Simulation summary

| compound | system | method | remark | singlet–triplet electronic energy gap (E_S − E_T) [eV] |
|---|---|---|---|---|
| gaseous VH(NHMe)3⁻ | triplet, anion of: hydridotris(methylamido)vanadium | PBE0-D3(BJ)//ωB97X-D3(BJ) | the singlet is spin-contaminated, so the true gap is probably about twice this | 0.52 |